crystal; space group; functional; remark; calculated band gap [eV]
Cs3HoEr2S6; C2/m, No. 12; DFT-HSE06; 4f levels left out; 3.00
ZrAl8C7; R-3m; DFT-HSE06; -; 0.30
Pd2PtCu4; Immm, No. 71; DFT-r2SCAN; -; 0.00
Na2ZnGe; Cmcm, No. 63; DFT-HSE06; -; 0.00
Zn2FeNpO6; P-1, No. 2; DFT-HSE06; -; 1.84
CsRb2TeF; P4/mmm, No. 123; DFT-HSE06; -; 2.96
CsLiHg2Br6; R-3; DFT-HSE06; -; 3.20
AuIn3Sn; C2/m; DFT-HSE06; -; 0.00
Ca3Zn2P4; C2/m; DFT-HSE06; -; 0.10
Na2LiNpBr6; R3, No. 146; DFT-HSE06; -; 3.74
galenobismutite (PbBi2S4); -; r2SCAN+rVV10; -; 1.23
Ca2RhTiO6; P21/c; DFT-r2SCAN; -; 0.00
HfSn2F8; C2/m, No. 12; GW (G0W0@r2SCAN); -; 6.86
CsYbS2; P63/mmc, No. 194; DFT-HSE06; -; 2.30
TlPb2IrO8; Cmmm; DFT-HSE06; -; 0.22
Ba4PdO6; R-3c; DFT-HSE06; -; 2.90
EuAl3(BO3)4 (europium aluminum borate); C2, No. 5; DFT-HSE06; -; 2.93
Na2Au2Zn; Immm, No. 71; DFT-r2SCAN; -; 0.00
Tm2CrS4; Pca21; DFT-HSE06; 4f levels left out; 1.15
MgAg4Sb; C2/m, No. 12; DFT-r2SCAN; -; 0.00
BaIr2B2; Fddd, No. 70; DFT-r2SCAN; -; 0.00
Tl2CoGeO6; R3; r2SCAN+U; -; 0.32
Sr2Pd4AuSn3; P-4m2, No. 115; DFT-r2SCAN; -; 0.00
SrNiF4; Cmc21, No. 36; DFT-HSE06; -; 6.42